adsorbed SiH3Cl on the silicon-terminated (110) surface of Mo3Si already bearing 3.0 CO per square nanometer, 1.35 nm² of surface per periodic cell by rev-vdW-DF2 (remark: this method missed its lab check on clean surfaces) => adsorption energy E_ads (negative = bound) -1.52 eV, coverage-induced change in adsorption energy from the clean surface (positive if weaker) 0.05 eV
the reaction Ni(acac)2* + H* → Ni(acac)* + Hacac* on Al-terminated Ni2Al3(10-11), Hacac: acetylacetone (enol), acac: acetylacetonate by r2SCAN+rVV10//rev-vdW-DF2 (remark: this method puts whole depositions too far uphill) => ΔE_r (each adsorbed species calculated separately) -0.59 eV
In-Ga-O in the amorphous phase (In:Ga at. ratio 1:1), O atom (bonded to 2 In and 1 Ga at 1.82 to 2.09 Å), no defects, quench #8 by r2SCAN with semicore states (remark: such values missed their lab check; a learned potential made the glass) => ¹⁷O quadrupole coupling constant (C_Q) 4.88 MHz
gaseous BCl(NEt2), name: chloro(diethylamido)boron by binary-encounter-Bethe (BEB) theory on G0W0 levels//ωB97X-D3(BJ) (remark: not checked against measurements) => Maxwell-averaged electron ionisation rate coefficient ⟨σv⟩ at T_e = 2 eV 5.2e-16 m³/s, Maxwell-averaged electron ionisation rate coefficient ⟨σv⟩ at T_e = 3 eV 3.9e-15 m³/s, Maxwell-averaged electron ionisation rate coefficient ⟨σv⟩ at T_e = 5 eV 2.5e-14 m³/s, Maxwell-averaged electron ionisation rate coefficient ⟨σv⟩ at T_e = 10 eV 1.3e-13 m³/s
ZrO2 in the polar orthorhombic phase (space group Pca2_1, No. 29) with uncompensated V_O on 1.56% of O sites, (001) film, biaxial strain of 0%, Zr32O63 cell, uniform switching in which the structure passes through the tetragonal phase by HSE06 on r2SCAN+rVV10 geometries (remark: not checked against measurements) => switching barrier E_b 41.2 meV per formula unit
H-covered Ru(0001) (θ = 1 ML, fcc sites), Hf atom (in C12H33HfN4, which has no bond to the surface; bonded to 4 N) of reacted Hf(NEtMe)4 (turned into C12H33HfN4 (with H from the slab, with no bond to the surface)), surface coverage 0.63 nm⁻² by PBEsol ΔSCF on r2SCAN+rVV10 geometries (remark: its lab check passed, but had no case like this; its calibration, in a metal, may not carry over; other products may be lower; a charge-transfer final state, so the main line may lie higher; less sure for a transition metal in a compound) => Hf 4f7/2 BE (vs. E_F, one-point calibration to experiment) 15.91 eV
a-In2O3, O atom (bonded to 3 In; 3.96 Å from the defect) at interstitial H (charge +1; as a hydroxyl; nearest metals In at 2.6 Å, In at 2.6 Å, In at 2.6 Å, In at 2.7 Å and In at 2.8 Å) by DFT-r2SCAN (remark: such values missed their lab check; a learned potential made the glass) => ¹⁷O quadrupole coupling constant (C_Q) 5.27 MHz, EFG asymmetry parameter η 0.61
alpha-quartz SiO2 in P3221, Al on Si's site next to interstitial Na, charge +1, spin 1/2, about C1 symmetry by DD-PBE0 on HSE06 geometries (remark: HSE06, which gave the structure, may spread the hole too far) => net spin magnetization summed over all Al sites -0.01 electrons, net spin magnetization summed over all Na sites 0.00 electrons, net spin magnetization summed over all O sites 1.02 electrons, net spin magnetization summed over all Si sites -0.01 electrons
CH3* → CH2* + H* reaction on CH3-precovered (7.9 CH3/nm²) RhAl(110) with Al/Rh termination, 1.01 nm² of surface per periodic cell by r2SCAN+rVV10//rev-vdW-DF2 (remark: the same calculation in rev-vdW-DF2 missed its lab check on clean surfaces' barriers) => E_TS − E_IS, with the adsorbed reactant as initial state 0.86 eV, reverse barrier referenced to the products adsorbed separately 0.78 eV, transition-state energy relative to that on the clean surface, both referenced to the gas phase 0.95 eV
gallium mononitride, V_Ga–Sn_Ga center, charge +1, spin 3/2, about Cs symmetry, nucleus: Ga with 4 N at 1.92 to 1.95 Å, 3.91 Å from the atom with the most spin, mean of 2 alike by DD-PBE0 on HSE06 geometries (remark: the ground state is unsure) => ⁶⁹Ga nuclear quadrupole coupling eQV_zz/h -14.1 MHz, atomic spin population (Voronoi partitioning) -0.004 electrons
cluster of 4 In atoms on Pt(111), lowest in energy among the flat-lying isomers by r2SCAN+rVV10 (remark: the program warned about an electronic state) => minimum intra-cluster In-In bond length 3.24 Å, distance to the nearest surface Pt atom 2.66 Å, sum of the Bader charges of the cluster atoms 2.19 e, Σm_Hirshfeld over the cluster atoms (spin only) 0.0 Bohr magnetons, adhesion energy relative to the free cluster frozen in its supported geometry (positive = bound) 12.64 eV
Si2H6 on a fluorinated rutile TiO2(110) slab with 5.2 terminal and 5.2 bridging F per square nanometre, adsorbed as the whole molecule, 0.87 per square nanometre by r2SCAN+rVV10 (remark: the surface is metastable, as it has a lower form; at best metastable, as a reacted form is lower in r2SCAN+rVV10) => surface distortion energy 0.00 eV, adsorbate strain energy (distortion/interaction analysis) 0.00 eV, adsorbate-surface interaction energy relative to the deformed fragments -0.28 eV, non-local van der Waals contribution to the adsorption energy -0.20 eV
bare Cu2O(111), reacted AlMe3 (split into CH3Al (on O), CH3 (on O) and CH3CuO (with CuO from the slab, with no bond to the surface)), coverage 0.81 per nm² by r2SCAN on r2SCAN+rVV10 geometries (remark: another termination may be more stable; the surface is metastable, as it has a lower form; includes a rearrangement of the slab; other products may be lower) => ΔVL on adsorption with respect to the adsorbate-free substrate -0.59 eV
single Ir_Si substitution 0.6 Å below the Si-terminated (10-11) surface of hexagonal MoSi2 by rev-vdW-DF2 => perpendicular height of iridium measured from the outermost atoms of the clean surface -0.42 Å, Ir displacement from the ideal lattice site 0.19 Å, shortest Ir–Si distance 2.41 Å, shortest Ir–Mo distance 2.71 Å, Bader net atomic charge Q(Ir) -0.90 e, largest host-lattice atomic displacement u_max 0.18 Å
a Si vacancy near the interface of SiO2 on 4H-SiC(1-100), 3.7 Å into the 4H-SiC from interface 1, at a site bonded to 4 C by DFT-HSE06 (remark: one site in one model; the defect moves or rebonds away from this site; this method missed its lab check) => vertical (+1 → 0) level relative to the valence band maximum of 4H-SiC 2.47 eV, lattice relaxation energy following the vertical +1 → 0 transition 0.49 eV, vertical (0 → +1) level relative to the valence band maximum of 4H-SiC 1.45 eV, lattice relaxation energy following the vertical 0 → +1 transition 0.53 eV, mass-weighted atomic displacement on charge capture or emission, ΔQ (+1/0) 1.8 amu^½ Å
Cu diffusion along the Σ5 (001) twist grain boundary in fcc Rh by DFT-r2SCAN (remark: this method missed its lab check; may depend on the cell's width) => energy change on segregation from the lowest-energy site in bulk Rh (negative if energetically favourable) -0.21 eV
In-Zn-O in the amorphous phase (In:Zn at. ratio 5:1), O atom (bonded to 3 In at 2.12 to 2.16 Å), no defects, quench #3 by r2SCAN with semicore states (remark: such values missed their lab check; a learned potential made the glass) => ¹⁷O quadrupole coupling constant (C_Q) 2.59 MHz
theta-aluminum(III) oxide in No. 12, Mg_Al–Hf_Al center, charge -1, spin 1/2, on the Al site with 6 O at a mean 1.93 Å and the Al site with 6 O at a mean 1.93 Å, about C1 symmetry, nucleus: O with 3 Al at 1.78 to 1.83 Å, 3.18 Å from the atom with the most spin by DFT-HSE06 => ¹⁷O A-tensor eigenvalue of smallest magnitude -90.7 MHz, principal component of A(¹⁷O) with the second-largest magnitude -91.8 MHz, ¹⁷O HFC principal value A_ii (greatest in magnitude) -119 MHz, core spin-polarisation contribution to A_iso(¹⁷O) 5.65 MHz
decomposition of SiH3CH3* to SiH2CH3* + H* over silicon-terminated TaSi2(10-12) with preadsorbed bromine (7.9 atoms/nm²), 1.53 nm² of surface per periodic cell by harmonic transition-state theory on r2SCAN+rVV10//rev-vdW-DF2 (remark: the same calculation in rev-vdW-DF2 missed its lab check on clean surfaces' barriers; the surface itself rearranges; the layer rearranges into a higher form than its reference, and a lower one may exist; the layer has a lower arrangement that the search missed; may include a further rebuilding of the surface; only an estimate, as no saddle converged) => base-10 logarithm of the per-site reverse rate constant in s⁻¹ at 300 °C and unit coverages 4.8
bilayer of GaSe-type GaInS2 (S-Ga-In-S from the bottom) on PtSe2 in AbC AccA stacking, stacking listed bottom to top, anions in uppercase, layers strained to a common in-plane lattice constant by rev-vdW-DF2 (remark: not checked against measurements) => electrostatic potential jump from the vacuum below to the vacuum above -210.6 mV, interlayer shear mode frequency in the rigid-layer approximation 16.2 cm^-1, rigid-layer compressional mode frequency 25.5 cm^-1
bare Mo(110), band of the up-and-down vibration of H bonded to three Mo (mixed with the in-plane vibration of H bonded to three Mo; one mode per cell) at the reacting site after the step AlHMe2 → AlMe2* + H*, 1.1 nm² cell by rev-vdW-DF2 (remark: not checked against measurements; the product may have lower forms) => infrared intensity per cell for polarization perpendicular to the surface 0.2 km/mol
m-hafnium(IV) oxide, Nb_Hf–F_O center, charge 0, spin 1, on the O site with 3 Hf at a mean 2.08 Å, about C1 symmetry, nucleus: Nb with 6 O at 2.09 to 2.27 Å and 1 F at 2.22 Å, part of the defect and with the most spin by DFT-HSE06 (remark: transition-metal guests' couplings missed their lab check; much of the isotropic part may be the PAW potential's error; the PAW potential put a test molecule's isotropic part far off; the orbital term is left out, and may be large) => smallest-magnitude principal value of the ⁹³Nb hyperfine tensor -226 MHz, ⁹³Nb HFC principal value (middle in magnitude) -278 MHz, largest-magnitude principal value of the ⁹³Nb hyperfine tensor -331 MHz, core-polarization contribution to the ⁹³Nb isotropic hyperfine coupling constant -44.8 MHz
m-zirconium(IV) oxide, N_O–N_O center, charge +3, spin 1/2, on the O site with 3 Zr at a mean 2.09 Å and the O site with 3 Zr at a mean 2.09 Å, about C1 symmetry, nucleus: Zr with 6 O at 2.04 to 2.26 Å and 1 N at 2.49 Å, 2.49 Å from the atom with the most spin by DFT-HSE06 (remark: the isotropic part is numerically unsure by about 3 MHz; the isotropic part lacks core polarization) => isotropic component of the ⁹¹Zr hyperfine tensor -13.2 MHz
hafnium zirconate in No. 7, Ag_Hf, net spin moment: 1 μB for charge 0, 0 μB for charge -1 by DFT-HSE06 => ε(0/-1) − E_v 1.16 eV, E_c − ε(0/-1) 4.46 eV